Simulation summary

At the r2SCAN level, Nb4AlC2P in P-6m2, No. 187 shows an elastic stiffness C11 of 339 GPa, an elastic stiffness C12 of 89.1 GPa, an elastic stiffness C13 of 152 GPa, an elastic stiffness C33 of 311 GPa and an elastic stiffness C44 of 166 GPa. According to r²SCAN+rVV10, Ag2Al2Te3Se in C2, No. 5 has an elastic stiffness C44 of 22.3 GPa, an elastic stiffness C55 of 14.6 GPa, an elastic stiffness C66 of 24.1 GPa, an elastic stiffness C15 of -7.7 GPa, an elastic stiffness C25 of 1.4 GPa and an elastic stiffness C35 of 4.7 GPa. At the r2SCAN level, AgAu4 in C2/m, No. 12 shows an elastic stiffness C11 of 189 GPa, an elastic stiffness C12 of 113 GPa, an elastic stiffness C13 of 126 GPa, an elastic stiffness C22 of 183 GPa, an elastic stiffness C23 of 129 GPa and an elastic stiffness C33 of 176 GPa. According to r²SCAN+rVV10, Tl3Sr2US6 in C2/m, No. 12 has an elastic stiffness C44 of 23.3 GPa, an elastic stiffness C55 of 25.6 GPa, an elastic stiffness C66 of 22.6 GPa, an elastic stiffness C15 of -7.9 GPa, an elastic stiffness C25 of 8.6 GPa and an elastic stiffness C35 of 1.2 GPa.